Simulation summary

| compound | symmetry | case | theory | calculated band gap [eV] |
|---|---|---|---|---|
| Si4GeC3 | P-43m | (001) biaxial strain, ε = +2% | PBEsol | 0.00 |